First-principles data

We ran r²SCAN+rVV10 on tetragonal Zr₂CrZn (110) (space group P4/mmm, No. 123) (4.6 Å slab) and found that its net spin moment is 0.47 Bohr magnetons per atom. We ran HSE on tetragonal Li₄SSe (101) (space group P4/mmm, No. 123) (6.7 Å slab) and found that its theoretical E_g^dir is 4.097 eV. When tetragonal YSc₄N₅ (100) (space group I4/m, No. 87) (7.2 Å slab) is calculated with PET-MAD-S 1.6+D3(BJ) (machine-learned potential), the surface energy σ is 2.08 J m-2. We ran GGA-PBEsol on a neutral Al vacancy (12-fold site) in PdAl6Ge2 (space group P31m) (27-atom cell) and found that its D(E) averaged from about 0.4 eV below to about 0.4 eV above E_F is 0.284 states/eV per atom. We ran GGA-PBEsol on a Ca atom occupying an Ir lattice site (CaIr) (site 1 of 2) in tetragonal FeIr₃ (space group P4/mmm, No. 123) (1/24 substitution) and found that its D(E) averaged from about 0.4 eV below to about 0.4 eV above E_F is 1.057 states/eV per atom, its net spin magnetic moment per cell is 0.002 μB and its largest atomic spin magnetic moment is 2.432 μB. When P substituting for O (site 2 of 4) in α-Cu3V2O8 (space group P-1) (1 in 16) is calculated with r²SCAN (remark: doubtful), the substitution energy is 3.40 eV. We ran MACE-MPA-0 (machine-learned potential) on tetragonal ZrCo₂As₂ (space group P4/nmm, No. 129) and found that its formation energy per atom is -0.54 eV atom⁻¹. When trigonal CaZn₂Bi₂ (101̄1) (space group P3̄m1, No. 164) (7.0 Å slab) is calculated with vdW-DF3-opt1 (remark: doubtful: it includes the strain energy of another functional's geometry), the surface energy σ is 0.34 J m-2.